Within LDA on PBEsol geometries, randomly distributed substitutional Al on La sites in cubic LaAl2 [Fd-3m, no. 227] (5.9 per 100 lattice sites, or 18% of the La sites) is found to have a Fermi-level DOS per atom of 0.65 states/(eV atom). Within rev-vdW-DF2//r²SCAN+rVV10, the etch step (*Ge)3GeH + CF3(g) → (*Ge)3Ge• + CHF3(g) (CF3• taking H) on Ge(111), with one H on each top Ge atom (1.25 nm² cell) (remark: not checked against measurements) is found to have an E_ads of the reactant (negative if bound) of -0.14 eV, an E_rxn (non-interacting products minus non-interacting reactants) of -1.60 eV, a reaction energy ΔE_r (free reactants to adsorbed products, desorption excluded) of -1.72 eV and an E_des of the gaseous product of 0.12 eV. A Ga atom (neighbours O at 1.89, 1.89, 1.91, 2.00 and 2.07 Å; nearest metal Ga at 3.08 Å; 2.56 Å from the defect) at interstitial H (charge +1; as a hydroxyl; nearest metals Ga at 2.3 Å, Ga at 2.5 Å, Ga at 2.6 Å, In at 2.8 Å and In at 2.9 Å) in amorphous indium-gallium oxide (1:2 In:Ga) was studied in r2SCAN meta-GGA (remark: such values missed their lab check; a learned potential made the glass), where its ⁷¹Ga C_Q equals 34.1 MHz and its quadrupolar asymmetry parameter η_Q equals 0.34. Within PW6B95-D3(BJ)//ωB97X-D3(BJ) (ωB97X-V for some structures), an intermediate species in the vapor-phase ligand exchange of WO(CH3)3F with Al(CH3)3 producing WO(CH3)4 and Al(CH3)2F (singlet, with both the old and the new bonds) (remark: not checked against measurements) is found to have a relative enthalpy ΔH at 298 K (isolated reactants taken as zero) of -85.1 kJ mol⁻¹. polar o-Hf0.5Zr0.5O2 co-doped on the cation sublattice with Sr (3.12%) and Ta (6.25%) (stress-free, one quasi-random Zr15Hf14Ta2SrO64 cell, single domain, axis 1 the long one and 3 along the polarization as counted from fluorite) was studied in r²SCAN+rVV10, where its e33 (clamped-ion) equals 0.64 C/m², its e33, ionic part equals -2.15 C/m² and its elastic constant C33 without internal-strain relaxation equals 434 GPa. Zn-on-Si substitutional defect near the amorphous SiO2/amorphous InGaZnO4 heterointerface (1.0 Å into the amorphous SiO2 from interface 1, at a site bonded to 4 O) was studied in HISS (remark: one site in one model; a metastable level in HSE06; includes a wider rearrangement of the stack; involves a charge at which the stack's own anions bond to each other; not converged with the cell's size; the same calculation in HSE06 missed its lab check), where its E_t − E_v (+1/0), a-InGaZnO4 equals 3.48 eV. Within HSE06 on r²SCAN geometries, Si-site Al at a full 60° dislocation in cubic silicon (Si) [Fd-3m, no. 227] (Burgers vector 1/2⟨110⟩, line along ⟨110⟩, glide plane (111), core structure: glide set, with a 5/7 ring and its core atoms paired along the line, one defect per 15.4 Å of line) (remark: the same calculation in r2SCAN missed its lab check) is found to have an E_b to the dislocation (E_b > 0 attractive), E_F − E_VBM = 0.23 eV of 0.82 eV and an E_b to the dislocation (E_b > 0 attractive), E_F − E_VBM = 0.73 eV of 0.82 eV. A pair made of a silicon-for-hafnium substitution and a silicon-for-hafnium substitution in HZO (HfZrO4) [Pc, no. 7] (polar orthorhombic phase, Hf and Zr in alternate (001) planes, charge +1, spin 1/2, about C1 symmetry, nucleus: Si with 5 O at 1.68 to 1.81 Å, part of the defect, 1.81 Å from the atom with the most spin) was studied in HSE06 hybrid DFT (remark: a lower, rearranged state exists; the isotropic part lacks core polarization), where its A_iso(²⁹Si) equals 32.4 MHz and its b(²⁹Si) (A∥ = a + 2b) equals -0.47 MHz.